Computed values

La6Sb3PSe2 (C2/m), on the lattice of La6As3PSe2 | PBEsol | density of electronic states g(E) within roughly 0.4 eV on either side of the Fermi level: 0.347 states/eV per atom | isotropic shear modulus μ (Hill approximation): 41.41 GPa | Hill-averaged Young's modulus: 108.3 GPa | Hill-averaged Poisson ratio: 0.307 | longitudinal sound speed in the polycrystalline material: 4.645 km s⁻¹ | vt (polycrystal): 2.449 km s⁻¹
GaMn₅ (Cmmm) | MS-B86bl (remark: doubtful) | total magnetic moment per atom: 0.37 μB/atom
SrNS₄ (P1̄) | PBEsol | ΔEf: -0.49 eV per atom
CTe2 (Pbcn), at 2 GPa | HISS | calculated smallest direct gap: 0.891 eV
In2Ga2NAs3 (P3m1) | SevenNet-l3i5 (machine-learned potential) | minimum optical phonon frequency ω_min at the Γ point (imaginary modes negative): 23.44 cm⁻¹
InAl₃La₄ (C2/m) | r2SCAN+SOC | density of electronic states g(E) within roughly 0.2 eV on either side of the Fermi level: 0.469 states/eV per atom
InPd₂Pt₃ (Fddd), at a pressure of 7.5 GPa | PBEsol+DMFT | calculated energy gap: 0.00 eV
Zn₂MoTi₃ (Cmmm) | PBEsol | minimum optical phonon frequency ω_min at the Γ point (imaginary modes negative): 69.81 cm⁻¹
4H-silicon carbide, +1.5% [11̄00]/[112̄0] shear strain | GFN1-xTB (tight binding) | harmonic average of the effective mass of holes over crystal directions: 1.068 m_0 | energy difference ΔE with respect to the unstrained lattice: 1.085 meV/atom | shear stress: 2.054 GPa; vs experiment: unstrained SiC (4H, P63mc): hole mass = 1 m_e (density-of-states)
Na₂SeO₄ (sodium selenate) (Cmcm), [010] axis strained uniaxially by -1.5% | r2SCAN | calculated smallest direct gap: 4.401 eV
Li₅NI₂ (Immm) | PET-OMAD-S+D3(BJ) (machine-learned potential) (remark: without LO-TO splitting) | top zone-centre optical mode: 643 cm⁻¹
CoRu₈Nb₂Ta (Cm) | WC | density of electronic states g(E) within roughly 0.4 eV on either side of the Fermi level: 1.157 states/eV per atom